DFT results

With transition-state theory on r2SCAN+rVV10, we obtain for the reaction O-H* + HfCl4 → O-HfCl3* + HCl at a full inhibitor layer of ethanol (bound by EtOH + OH* → C2H5O* + H2O; 3.4 per nm²), less one molecule per cell, on amorphous MoO3 with 4.1 OH per nm² (a model of molybdenum's native oxide) (1.46 nm² cell, gas at 10 Pa) (remark: not checked against measurements; from a constrained structure, not a true saddle; one patch of a glass that a learned potential made; the products lie above the transition state; with estimated vibrations) a lg(r_net / s⁻¹) per site, competing pathways excluded, T = 150 °C of -2.5, a lg(r_net / s⁻¹) per site, competing pathways excluded, T = 250 °C of 1.1 and a lg(r_net / s⁻¹) per site, competing pathways excluded, T = 350 °C of 3.0.

Calculations on the reaction RuCpEt(CO)2 → Ru(C5H5)(CO)2* + Et* (RuCpEt(CO)2 = dicarbonyl(cyclopentadienyl)(ethyl)ruthenium) at a full inhibitor layer of acetic acid (bound by AcOH → C2H3O2* + ½ H2; 5.6 per nm²) on clean TiN(100) surface (supercell area 1.78 nm², p_gas = 10 Pa) with transition-state theory on rev-vdW-DF2//r2SCAN+rVV10 (remark: not checked against measurements; a product has no bond to the surface, and might desorb; an unconfirmed saddle; other bonds change too; with estimated vibrations) yield a lg(k_rev/s⁻¹), T = 250 °C of 9.1.

Calculations on the reaction [C4H9O3P]H* + HfCl4 → [C4H9O3P]HfCl3* + HCl at a full inhibitor layer of butylphosphonic acid (bound by BuPO3H2 → PC4H10O3* + ½ H2; 4.8 per nm²) on bare Pt(111) (1.67 nm² cell, gas at 10 Pa) with transition-state theory on rev-vdW-DF2//r2SCAN+rVV10 (remark: not checked against measurements; from a constrained structure, not a true saddle; with estimated vibrations) yield a lg(r_net / s⁻¹) per site, competing pathways excluded, T = 150 °C of -0.5, a lg(r_net / s⁻¹) per site, competing pathways excluded, T = 250 °C of -0.5 and a lg(r_net / s⁻¹) per site, competing pathways excluded, T = 350 °C of -0.4.

Calculations on the reaction [C4H7O2]* + Hf(NMe2)4 → NMe2* + [C4H7O2]Hf(NMe2)3* (Hf(NMe2)4 = tetrakis(dimethylamido)hafnium) at a full inhibitor layer of butanoic acid (bound by nPrCOOH → C4H7O2* + ½ H2; 6.1 per nm²) on bare Cu(111) (1.48 nm² cell, gas at 10 Pa) with transition-state theory on optB88-vdW//r2SCAN+rVV10 (remark: not checked against measurements; a surface atom is drawn up, over an unknown barrier; from a constrained structure, not a true saddle; the final products' energy is unknown; with estimated vibrations) yield a lg(r_net / s⁻¹) per site, competing pathways excluded, T = 150 °C of -39.4, a lg(r_net / s⁻¹) per site, competing pathways excluded, T = 250 °C of -32.9 and a lg(r_net / s⁻¹) per site, competing pathways excluded, T = 350 °C of -28.5.